When the CrRu₂ (001) surface [C2/m, no. 12] (slab thickness = 18.1 Å) is calculated with DFT-PBEsol, the density of states within about 0.2 eV of the Fermi level is 1.090 states/eV per atom, the spin polarisation near the Fermi level is 5.09 % and the largest spin moment on one atom is 1.669 μB. When a slab model of the (10-10) surface of Pt₃GeBi₅ (thickness t ≈ 11 Å (ordered-cell indices), Sb substitution at the outermost Bi sites) is calculated with TASK (remark: doubtful), the density of states within about 0.2 eV of the Fermi level is 0.546 states/eV per atom.